Simulation summary

Formula, Symmetry, Case, Functional, Remark, Result
Pd3Au2In2, R-3m, "neutral V_Pd (14-fold site), 28-atom cell", GGA-PBEsol, -, density of electronic states g(E) within roughly 0.4 eV on either side of the Fermi level 0.350 states/eV per atom
Zr8C5N3, R-3m, "B_C (site 2 of 3), 1 in 10", HSE, -, density of electronic states g(E) within roughly 0.4 eV on either side of the Fermi level 0.188 states/eV per atom
Ti4Fe3Ni, Pmmm, "Zr_Ti (next to 8 Fe), 1 in 16", r2SCAN+SOC, doubtful: it includes the strain energy of another functional's geometry, substitution energy E_sub 0.8 eV
HfGeS, P4/nmm, -, r²SCAN, -, calculated E_gap 0.0 eV
CaCdI4, C2/m, -, HSEsol, -, conduction-band effective mass 0.33 m₀
Nb5WC3, P3m1, "Ta_W, 1 in 4", r²SCAN, -, unit-cell edge length a 3.122 Å; lattice parameter c 14.79 Å; average distance from the impurity site to the 3 nearest atoms 2.174 Å; ΔV_atom/V_atom 0.432 %
Zr2RhPt3Si4, P-4m2, "neutral V_Rh, 40-atom cell, from the pure elements", MS-B86bl, doubtful: it includes the strain energy of another functional's geometry, defect formation energy 2.7 eV
L12 TiPt3, Pm-3m, "Mo_Ti, 1 in 8", GGA-PBEsol, -, density of electronic states g(E) within roughly 0.4 eV on either side of the Fermi level 0.834 states/eV per atom; spin polarisation in the vicinity of the Fermi level 11.21 %; net spin magnetization integrated over the cell 1.81 Bohr magnetons; highest spin moment of any atom 0.899 Bohr magnetons
Ga4AlP4As, I-4m2, "neutral Ga interstitial, 50-atom cell", r²SCAN, -, largest displacement of a host atom 0.195 Å
SrWO4, C2/c, "Co_W, 1 in 4", GGA-PBEsol, doubtful, substitution energy E_sub 8.3 eV
LaNi6Cu6, C2/m, "Au substituting for Ni (12-fold site), 1 in 12", r²SCAN, -, unit-cell edge length a 9.637 Å; cell length b 8.454 Å; lattice parameter c 4.759 Å; average distance from the impurity site to the 12 nearest atoms 2.714 Å; ΔV_atom/V_atom 2.622 %
SrScSb, P4/nmm, "neutral Sr vacancy, 24-atom cell, from the pure elements", r²SCAN, -, defect formation energy 1.6 eV
La3Co, Pnma, -, vdW-DF2, -, density of electronic states g(E) within roughly 0.4 eV on either side of the Fermi level 1.215 states/eV per atom
HfFePtAl, F-43m, "(110) surface, 10.9 Å film", GGA-PBEsol, doubtful, magnetic moment per atom 0.1 μ_B/atom
Ba2Au4Ga3Sb, P-4m2, -, r²SCAN, -, density of electronic states g(E) within roughly 0.4 eV on either side of the Fermi level 0.466 states/eV per atom
Zr2TiC, P-6m2, -, GGA-PBEsol, "doubtful: the average over energy may be far from the value at the Fermi level itself, and can even change the other way", density of electronic states g(E) within roughly 0.4 eV on either side of the Fermi level 0.840 states/eV per atom
V2Ru, Cmcm, "(001) surface, 10.5 Å film", r²SCAN, -, E_surf 3.0 J/m²
AgNCO, P2_1/m, "Ca_Ag, 1 in 8", rVV10, -, net spin magnetization integrated over the cell 1 Bohr magnetons; highest spin moment of any atom 0.237 Bohr magnetons
Sn2PbCd2S5, C2/m, -, PET-MAD-S 1.6+D3(BJ) (machine-learned potential), -, V/N 23 Å³/atom
Mo2Si3Ge, Amm2, "(010) surface, 6.8 Å film", r²SCAN, -, E_surf 2.1 J/m²
skutterudite IrAs3, -, "Ni_Ir, 1 in 8", HLE17, -, calculated gap between the highest occupied and lowest unoccupied levels 0.000 eV
MgMnZn6, Amm2, "(010) surface, 4.1 Å film", BEEF-vdW, -, density of electronic states g(E) within roughly 0.2 eV on either side of the Fermi level 0.440 states/eV per atom; highest spin moment of any atom 3.200 Bohr magnetons
Zr2Nb2C3, R-3m, -, r²SCAN, -, V/N 14 Å³/atom
VSnSSe3, Pm, "isolated sheet, 1 layer", DFT-LDA, -, density of electronic states g(E) within roughly 0.2 eV on either side of the Fermi level 0.602 states/eV per atom; spin polarisation in the vicinity of the Fermi level 51.42 %; highest spin moment of any atom 0.856 Bohr magnetons
La5NO2S4, P-1, "As_N, 1 in 4", HSE, -, calculated widest gap in the density of states around E_F 1.842 eV; calculated gap between the highest occupied and lowest unoccupied levels 1.842 eV
ordered Ta0.2Nb1.8C, P3m1, -, optB88-vdW, -, density of electronic states g(E) within roughly 0.4 eV on either side of the Fermi level 0.486 states/eV per atom
Sr2IrAuIn4, Pm, -, HSE, -, calculated E_gap 0.0 eV
Ti4TaAl5, P2/m, "(110) surface, 10.3 Å film", optB88-vdW, -, density of electronic states g(E) within roughly 0.2 eV on either side of the Fermi level 0.945 states/eV per atom
TaMoS4, Pc, -, r2SCAN+D3(BJ), -, mean interlayer distance 6.050 Å
SrRhNiSb2, P4/nmm, "(100) surface, 4.5 Å film", r²SCAN, -, density of electronic states g(E) within roughly 0.2 eV on either side of the Fermi level 0.850 states/eV per atom
Ti4Co7Ge6, Im-3m, "neutral O_i, 34-atom cell", MS1, "doubtful: the average over energy may be far from the value at the Fermi level itself, and can even change the other way", density of electronic states g(E) within roughly 0.4 eV on either side of the Fermi level 0.711 states/eV per atom
ZrAu4, I4/mmm, -, r²SCAN, doubtful: a reported test of magnetic order or of stability may not show what is said of it, density of electronic states g(E) within roughly 0.4 eV on either side of the Fermi level 0.472 states/eV per atom